Simulation summary

scandium hafnium niobium silicide (ScHf4NbSi4) (Pm, No. 6), (20-1) face by r2SCAN meta-GGA → E_surf 2.39 J/m²
Zr4MnCu intermetallic (I422, No. 97), (312) face by r2SCAN meta-GGA → E_surf 1.74 J/m²
zinc indium aluminum oxide (ZnInAlO4) (Cmcm, No. 63), (010) face by r2SCAN meta-GGA → E_surf 1.30 J/m²
Ba3SrSb2O9 (P-1), (1-10) surface by r2SCAN meta-GGA → E_surf 0.99 J/m²
ordered Mg0.5Zn0.5Te(210) slab (P-4m2, No. 115) by r2SCAN+rVV10 → E_surf 0.56 J/m²
Mg14AlBi intermetallic (P-6m2, No. 187), (0001) face by DFT-LDA → E_surf 0.57 J/m²
Ca2SiS4(011) slab (Pnma, No. 62) by r2SCAN meta-GGA → E_surf 0.65 J/m²
PdSe4S2I2(1-10) slab (P-1, No. 2) by r2SCAN+rVV10 → E_surf 0.17 J/m²
copper mercury telluride (CuHgTe2) (I-42d, No. 122), (213) face by r2SCAN+rVV10 → E_surf 0.45 J/m²
Cu2SnSe2S(010) slab (Cc, No. 9) by r2SCAN meta-GGA → E_surf 0.39 J/m²
Rb2NaAu7 intermetallic (Cmmm, No. 65), (111) face by r2SCAN meta-GGA → E_surf 0.49 J/m²
strontium beryllium oxide (SrBe3O4) (P-62c, No. 190), (20-23) face by r2SCAN meta-GGA → E_surf 1.31 J/m²
Y2Ru intermetallic (I4/mcm, No. 140), (211) face by r2SCAN meta-GGA → E_surf 0.93 J/m²
calcium chromium niobium oxide (Ca2CrNbO6) (P21/c, No. 14), (11-1) face by r2SCAN meta-GGA → E_surf 1.43 J/m²
orthorhombic Sr2Ge (Pnma), (001) surface by r2SCAN meta-GGA → E_surf 0.57 J/m²
manganese cobalt aluminum boride (Mn2CoAl2B2) (Cmmm, No. 65), (170) face by r2SCAN meta-GGA → E_surf 2.45 J/m²
Ca2GaGeN(100) slab (P21/m, No. 11) by r2SCAN meta-GGA → E_surf 0.71 J/m²
MgCoNi intermetallic (Amm2, No. 38), (101) face by r2SCAN+rVV10 → E_surf 1.98 J/m²
FePd6Au intermetallic (P4/mmm, No. 123), (112) face by r2SCAN meta-GGA → E_surf 1.48 J/m²
Ba(ClO3)2(120) slab (Fdd2, No. 43) by r2SCAN meta-GGA (remark: perhaps lowered by a distortion) → E_surf 0.29 J/m²
La3CoCu intermetallic (P-1, No. 2), (121) face, ISPIN = 1 by r2SCAN meta-GGA → E_surf 0.76 J/m²
Li4Fe3Cr3Sb2O16 (Cm), (110) surface by r2SCAN+U → E_surf 1.00 J/m²
calcium gold antimonide (CaAuSb) (P63mc, No. 186), (10-12) face by r2SCAN meta-GGA → E_surf 0.62 J/m²
Ni3Ga intermetallic (Pm-3m, No. 221), (221) face by r2SCAN meta-GGA → E_surf 2.07 J/m²